First-principles data

compound; symmetry; system; method; remark; result
bare bixbyite-type Y2O3(111); -; reaction YCl3(CH3CN)* + 3 H* (on O) → Y vacancy holding 3 H + YCl3(CH3CN)(g) at a top Y atom (originally bonded to 5 O), surface unit cell of 1.94 nm²; r2SCAN+rVV10; "not checked against measurements; a state may be metastable"; desorption energy of the volatile etch product 6.50 eV
cubic GaAs; F-43m; Ga-site Ni at a perfect 60° dislocation with Ga core, Burgers vector 1/2⟨110⟩, line along ⟨110⟩, glide plane (111), core structure: glide set, with a 5/7 ring and a single period, one defect per 16.0 Å of line; HSE06 on r2SCAN geometries; the same calculation in r2SCAN missed its lab check in Si; dislocation binding energy of the defect with charge 0, positive if attractive 1.15 eV
O vacancy close to the o-HfO2(100)/a-SiO2 heterointerface; -; at a depth of 3.0 Å inside the orthorhombic HfO2, measured from interface 2, with 4 Hf nearest neighbours; TASK; "one site in one model; the defect moves or rebonds away from this site; a nearby site is lower; a lower state of another sort isn't counted; the same calculation in HSE06 missed its lab check"; E_t − E_V (+2/0, o-HfO2) 3.79 eV
reaction Cu(P(CH3)3)(Cp)* + O* → Cu(cyclo[CCHCHCHCH])(P(CH3)3)* + OH* on Cu(111); -; -; r2SCAN+rVV10//rev-vdW-DF2; the same calculation in rev-vdW-DF2 missed its lab check; activation barrier from reactants adsorbed at infinite separation 0.84 eV
α-cristobalite SiO2(101) with 4.9 single silanols per nm²; -; "C atom (bonded to H, 2 C and Y; one of 12 alike) of intact adsorbed Y(EtCp)3, coverage 0.61 per nm²"; PBEsol ΔSCF on r2SCAN+rVV10 geometries; not checked against measurements; core-level C 1s binding-energy shift (relative to C bonded to H, 2 C and Y in gaseous Y(EtCp)3, a mean over 12 such atoms) -0.44 eV
free-standing (101) slab of tetragonal (P42/nmc) HfO2 with 5 cation layers; -; reference cell for hkl: 3.6 × 3.6 × 5.2 Å, adsorbate loading per face: 4 HF per 45 Å²; PBEsol on r2SCAN+rVV10 geometries; "not checked against measurements; the bare film is only metastable; it may have no barrier to the lower form; only metastable"; average adsorption energy E_ads per HF molecule, referenced to the clean slab (negative if favourable) -1.510 eV
amorphous InGaZnO_x (In/Ga/Zn molar ratio 4/1/1); -; "In atom (neighbours O at 2.07, 2.11, 2.22, 2.22, 2.26 and 2.30 Å; nearest metal Ga at 3.06 Å; 2.69 Å from the defect) at interstitial H (charge +1; as a hydroxyl; nearest metals In at 2.4 Å, In at 2.6 Å, In at 2.7 Å, Ga at 2.8 Å and Ga at 2.8 Å)"; DFT (r2SCAN); "such values missed their lab check, which had only other elements; a learned potential made the glass; includes a lasting rearrangement of the glass"; "¹¹⁵In quadrupolar coupling constant C_Q 141 MHz; asymmetry η_Q of the quadrupole coupling tensor 0.80"
Si(100)-(2×1), with one OH and one H on each dimer, and every OH on the same side of the row; -; intact adsorbed SiMe3(NHSiMe3), coverage 0.85 per nm²; r2SCAN on r2SCAN+rVV10 geometries; the surface is metastable, as it has a lower form; adsorption-induced vacuum level shift ΔE_vac (relative to the surface without adsorbate) -0.20 eV
bixbyite In2O3; Ia-3; complex formed by a molybdenum atom occupying an indium lattice site and interstitial oxygen, global-minimum configuration found for each charge state; DD-r2SCAN; not checked against measurements; "(+/0) level relative to the valence band maximum 2.65 eV; pressure dependence of the (+1/0) level above E_V, d(E_T − E_V)/dP 0 meV/GPa; pressure coefficient of E_C − ε(+1/0) 36 meV/GPa"
θ-Al2O3; C2/m; Ga on Al's site next to Mg on Al's site, charge 0, spin 1/2, on the Al site with 4 O at a mean 1.77 Å and the Al site with 6 O at a mean 1.93 Å, about C1 symmetry, nucleus: O with 3 Al at 1.76 to 1.90 Å, 2.92 Å from the atom with the most spin; hybrid DFT (HSE06); HSE06, which gave the structure, may spread the hole too far; "¹⁷O A-tensor eigenvalue of smallest magnitude 0.28 MHz; ¹⁷O A-tensor eigenvalue of intermediate magnitude 0.36 MHz; ¹⁷O HFC principal value A_ii (greatest in magnitude) -20.9 MHz; core-polarization contribution to the ¹⁷O isotropic hyperfine coupling constant 5.69 MHz"
solid In(C13H25N2)(Me)2 (C13H25N2 has SMILES CC(=CC(C)=NC(C)(C)C)[N-]C(C)(C)C); -; molecular crystal, space group Fdd2, 2 formula units per primitive cell, hypothetical packing copied from the Al analogue; r2SCAN+rVV10//rev-vdW-DF2; "the same calculation in rev-vdW-DF2 missed its lab check on differences between like compounds; the real compound may be bridged, and far less volatile"; "sublimation energy at 0 K without ZPE 116.4 kJ mol⁻¹; enthalpy of sublimation at 298 K, estimated as the static sublimation energy minus 2RT 111.5 kJ mol⁻¹"
cubic W; Pm-3n; vacancy-mediated rhenium diffusion, substitutional on the W site, paired with V_W; RPBE on r2SCAN geometries; the same calculation in r2SCAN missed its lab check on differences between solutes; "activation energy of diffusion with equilibrium vacancies 6.38 eV; activation energy of diffusion at a fixed vacancy concentration 2.91 eV"
clean Ir(111); -; ordered monolayer of the phosphonic acid C6H2F5O3P (R-PO(OH)2 → RPO3H* + ½ H2, R = pentafluorophenyl); r2SCAN+rVV10 on rev-vdW-DF2 geometries; "not checked against measurements; a thicker slab probably binds a little more strongly; a small difference, which magnifies errors"; "ΔE per added molecule (2.62 → 3.14 molecules/nm², ΔE < 0 favorable) -2.7 eV; ΔE per added molecule (3.14 → 3.93 molecules/nm², ΔE < 0 favorable) -2.3 eV"
gas-phase reaction Hf(CH3O)3Cp + SiH(OSiH3)3 → HfH(CH3O)3 + Si(OSiH3)3(cyclo[CHCHCHCHCH]); -; "second reactant: a molecular model of a hydride; surface modeled: silica"; ωB97X-D3(BJ); -; "d(Hf-C) for the reacting bond of reactant 1 2.51 angstrom; Mayer bond order in reactant 1 of the Hf–C bond involved in the reaction 1.56; atomic charge of Hf in the first reactant from Hirshfeld population analysis 0.73 e; internuclear distance of the reacting Si–H bond in the second reactant 1.47 angstrom; Mayer bond order of the reacting Si-H bond in the second reactant 0.97; Hirshfeld partial charge on Si at the reaction site of the second reactant 0.56 e"
gaseous CrS2; -; name: chromium disulfide; G0W0@ωB97X-D3(BJ)//ωB97X-D3(BJ); "not checked against measurements; spin-contaminated"; "IE of occupied level 13, numbered from the top with degenerate levels merged 11.4 eV; IE of occupied level 14, numbered from the top with degenerate levels merged 11.9 eV; IE of occupied level 15, numbered from the top with degenerate levels merged 20.0 eV; IE of occupied level 16, numbered from the top with degenerate levels merged 20.4 eV; IE of occupied level 17, numbered from the top with degenerate levels merged 20.9 eV; IE of occupied level 18, numbered from the top with degenerate levels merged 21.2 eV"
Si dangling-bond trap with three C back-bonds near the nitridated SiO2/4H-SiC interface on the polar faces; -; 0.7 Å into the 4H-SiC from interface 1, the Si face, (0001), of 4H-SiC against nitrided SiO2, total charge -1, reaction: Si-H → bare Si + H in a nearby bond; DFT (r2SCAN); "one path at one site in one model; more than one step, with one saddle converged; only H's modes are counted; the same calculation in HSE06 missed its lab check"; "ΔZPE of the forward barrier for H -0.075 eV; zero-point energy correction to the forward activation energy, with deuterium -0.053 eV; zero-point energy correction to the reverse barrier for hydrogen -0.057 eV; zero-point energy correction to the reverse barrier for deuterium -0.040 eV; ZPE correction to ΔE_rxn with ordinary hydrogen (protium) -0.017 eV; change in reaction energy due to zero-point energy, deuterated -0.012 eV"
heavily doped GaSb (F-43m) with 3.12% substitution of Ga by Y ([Y] = 5.5×10²⁰ cm⁻³); -; neutral-dopant supercell, cell held at the pristine r2SCAN+rVV10 lattice, point symmetry 3m at the site, spin-orbit coupling omitted; LAK on r2SCAN geometries; "not checked against measurements; another form is close in energy, and other methods may prefer it"; "avg. energy of the Y d level in the CB (vs. VBM) 1.11 eV; E_min − E_VBM for the Y d level in the conduction band 0.81 eV; E_top − E_VBM for the Y d level in the conduction band 1.25 eV; occupancy of the Y d level in the conduction band 0.0 %; Y character of the Y d level in the conduction band 31 %"
the gas-phase protolysis CoCl2 + CH3OH → Co(CH3O)Cl + HCl; -; -; collision-limit rate theory on PBE0-D3(BJ)//ωB97X-D3(BJ); "the same calculation in ωB97M-V missed its lab check on rates; no saddle was found, and the real rate may be far lower"; "log10 of an upper limit on the rate constant (cm³ molecule⁻¹ s⁻¹) at 100 °C in the high-pressure limit -17.2; log10 of an upper limit on the rate constant (cm³ molecule⁻¹ s⁻¹) at 200 °C in the high-pressure limit -15.4; log10 of an upper limit on the rate constant (cm³ molecule⁻¹ s⁻¹) at 300 °C in the high-pressure limit -14.2; log10 of an upper limit on the rate constant (cm³ molecule⁻¹ s⁻¹) at 400 °C in the high-pressure limit -13.3"
H-terminated Ge(111) (one H per surface Ge atom); -; "band of the antisymmetric deformation of CH3 bonded to N (mixed with the umbrella of CH3 bonded to N; 12 modes per cell) at the reacting site after the step Ge-H* + Hf(NMe2)4 → Ge-Hf(NMe2)3* + HNMe2, 1.2 nm² supercell"; rev-vdW-DF2; the product may have lower forms; intensity-weighted band center in the harmonic approximation 1435 cm^-1
TaN(100) (cubic, clean, distorted); -; "Cl atom (in Cl4MoO; bonded to Mo, and to Ta of the surface; one of 3 alike) of reacted MoOCl4 (split into Cl4Mo (on N and Ta) and O (on Ta)), adsorption density 0.65 nm⁻²"; r2SCAN on r2SCAN+rVV10 geometries; "the thin slab distorts; the surface is metastable, as it has a lower form; other products may be lower"; "ground-state Bader charge of Cl -0.57 e; q_Bader(Cl) with the core hole (hole charge included) -0.03 e; Bader electron gain ΔN of the adsorbate in response to core ionization (overestimates the transferred charge) 0.65; range (max − min) of Cl 2p3/2 shifts over like atoms in the initial-state approximation 0.47 eV"
tetragonal GeO2; -; technetium atom occupying a germanium lattice site, total magnetic moment 3 μB for q = 0 and 2 μB for q = -1; DFT (r2SCAN); "one charge would lose its carrier to a band; such energies were too low in their lab check"; "Franck-Condon photoionization energy for electron release from charge -1 0.33 eV; vertical PL energy, valence band hole captured by the defect at q = -1 2.17 eV"
low-density a-InGaZnO4 (ρ = 5.24 g/cm³); -; O atom (neighbours Ga at 1.86 Å (which has 4 O), In at 2.19 Å (5 O), In at 2.33 Å (5 O), In at 2.36 Å (5 O)), melt-quench model no. 5, without defects, 1 eV smearing, energy calibration from the experimental ZnO peak position; r2SCAN with a full core hole; "such values missed their lab check; a learned potential made the glass"; "O K-edge onset energy (σ = 0.25 Mb) 531.66 eV; center of gravity of the O K-edge absorption from 528 to 548 eV 538.44 eV; location of the 1st of 3 maxima in the O K-edge absorption cross-section 533.3 eV; energy position of oxygen K-edge XANES peak 2 of 3 537.3 eV; energy of the 3rd of 3 peaks in the O K-edge XAS spectrum 539.3 eV"
single O atom inserted into amorphous W39Si23N38; -; in one cell, at the highest saddle of the easiest endless path, with nearby atoms Si 1.70, Si 1.76, Si 1.83, W 2.42 Å away, without zero-point energy; DFT (r2SCAN); "not checked against measurements; a site's energy may be too low, if the glass itself settled; a cell of the glass isn't fully settled; the settled glass's own saddles weren't calculated, which makes the barrier unsure; a most stable site has a host atom moved to another place, and a lower one may have been missed; a lower path may have been missed; for H in metallic glasses such barriers are mostly above the measured ones; a learned potential made the glass"; diffusion activation energy 3.48 eV
polar orthorhombic (Pca21) HfO2 with Ca on 6.25% of the cation sites and Nb on 12.5% of the cation sites; -; 0 GPa, Hf26Nb4Ca2O64 quasirandom supercell, single configuration; r2SCAN+rVV10; not checked against measurements; average ion-clamped dielectric constant ε_∞ 4.90